- gaseous SiF3Br, name: bromotrifluorosilane: ωB97M-V//ωB97X-D3(BJ) adiabatic ionization energy 11.46 eV